Calculated properties

Compound, Symmetry, Case, observed, Method, Result
Na4WSe4S, P21, -, -, r2SCAN meta-GGA, average volume per atom 28.8 Å³ per atom
CuY₂O₄, Cmce, -, -, HSE06 hybrid DFT, HSE06 mean altermagnetic band splitting 0.013 eV
GaMnNi₂, I4/mmm, -, -, DFT (PBEsol), modulus of rigidity 74 GPa; Young's modulus 197 GPa
MnO, P6₃/mmc, -, "MnO (manganosite, Fm-3m): density = 5.44 g/cm³", r2SCAN+U, density 5.35 g/cm³; energy above the lowest-energy combination of other phases 56 meV/atom
CuFe₂Hf₅, P4mm, -, -, r2SCAN meta-GGA, density 12.71 g/cm³; energy above the lowest-energy combination of other phases 49 meV/atom; cohesive energy of the solid 5.73 eV per atom; total DOS at the Fermi energy 0.54 per eV per atom
SnBiTe, P3̄m1, start: HSE06, -, G0W0 from HSE06 with spin-orbit coupling, "G0W0 class margin 0.39 eV; E_inv (G0W0, negative for inverted bands) -1.12 eV; persistent inversion energy in the single-shot GW approximation -0.39 eV"
Ni₂TeS₂, P1̄, -, -, r2SCAN+rVV10, E_form -0.38 eV per atom
Ca₃N₂, I4/m, -, Ca3N2 (Ia-3): formation enthalpy = -436.4 kJ/mol (298 K), r2SCAN meta-GGA, E_form -0.79 eV per atom